crystal  system  theory  remark  result
a-SiO₂ slab carrying 1.4 free OH per nm² of surface  etch step (*O)SiF3 + HF(g) + NH3(g) → *OH + NH3(g) + SiF4(g) (HF breaking the last Si-O back bond, with NH3 as the proton's relay; once the site has reacted with 2 HF), at the silicon atom originally bound to fluorine at 1.56, 1.57 and 1.58 Å and to oxygen at 1.59 Å, with the 1.59 Å bond being cleaved, 1.45 nm² slab model  HSE06-D3(BJ)//r²SCAN+rVV10  not checked against measurements; one patch of a glass that a learned potential made; one site of one small amorphous model; the surface is metastable, as it has a lower form  total binding energy of the two coadsorbed reactants relative to the free molecules and surface (negative if bound) -1.46 eV; reaction energy from separated reactants to separated products 0.11 eV
Ge(100)-(2×1), with one H on each dimer atom  etch step (*Ge)2(*GeH)GeH + HF(g) + H2O(g) → (*Ge)2GeHF + *GeH2 + H2O(g) (HF breaking the Ge-Ge dimer bond, with H2O as the proton's relay), 1.28 nm² cell  RPBE//r²SCAN+rVV10  not checked against measurements  total binding energy of the two coadsorbed reactants relative to the free molecules and surface (negative if bound) -0.01 eV